Formula & System & Method & Remark & Result \\
\hline
Al(CH$_3$)$_3$ on Al/Ru(10$\bar{1}$5) at an Al precoverage of 5.9 atoms/nm² & periodic surface cell of 1.35 square nanometres & rev-vdW-DF2 & this method missed its lab check on clean surfaces; an adsorbed state may be short-lived; it may split as it lands & adsorption energy (negative values indicate binding) -1.91 eV \\
(01$\bar{1}$2) facet of InF$_3$ & ligand transfer F* + AlCl(CH3)2 → Cl* + AlF(CH3)2, which hands Cl to a top In atom (originally bonded to 6 F; already with 1 Cl in place of as many F), in-plane supercell area: 1.17 nm2 & rev-vdW-DF2//r²SCAN+rVV10 & not checked against measurements & E$_{ads}$ before reaction (negative = bound) -1.94 eV \\